At the PBE+rVV10L level, a 2D sheet of TaHf3S6Se2 shows a work function of 5.20 eV.

At the DFT-PBE level, a 2D sheet of ReMoSe4 (uniaxial strain of +1.5% parallel to the shortest primitive vector) shows a work function of 4.26 eV.

According to PBEsol+SOC, a 2D sheet of NbHfSe4 (uniaxial strain of +1% in the sheet plane, transverse to the shortest primitive vector, no Poisson relaxation) has a work function of 5.02 eV.

At the DFT-PBEsol level, a 2D sheet of NiO (strained +0.75% along both in-plane axes) shows a work function of 4.99 eV.

According to revPBE, a 2D sheet of TiSSe (in the ReSSe lattice) (remark: doubtful) has a work function of 5.29 eV.

According to DFT-PBEsol, a 2D sheet of ReMoS4 has a work function of 4.50 eV.

According to DFT-r2SCAN, a 2D sheet of FeVI6 has a work function of 5.66 eV.

According to DFT-HSE06, a 2D sheet of VSe2 (remark: doubtful: this k-mesh is coarse for a metal) has a work function of 5.20 eV.

At the DFT (LDA) level, a 2D sheet of VZrHfSe6 shows a work function of 5.76 eV.

At the DFT-PBEsol level, a 2D sheet of VHfS4 (uniaxially strained in-plane by -1.6%, normal to a shortest lattice vector) shows a work function of 5.73 eV.

At the DFT-r2SCAN level, a 2D sheet of SnTeSe shows a work function of 5.47 eV.

According to DFT-r2SCAN, a 2D sheet of Sn2SiTe4Se2 has a work function of 5.28 eV.

At the DFT-PBEsol level, a sheet of CoBrCl (+0.5% biaxial strain in its plane) shows a work function of 5.86 eV.

According to DFT-PBEsol, a 2D sheet of Ti2Hf2S4TeSe3 (uniaxial strain of +0.75% parallel to the shortest primitive vector) (remark: doubtful) has a work function of 5.37 eV.

According to DFT-PBE, a sheet of TiSnSe4 (+4% biaxial strain in its plane) has a work function of 5.98 eV.

At the DFT-PBEsol level, a 2D sheet of GeBiSbSe4 (remark: doubtful) shows a work function of 5.62 eV.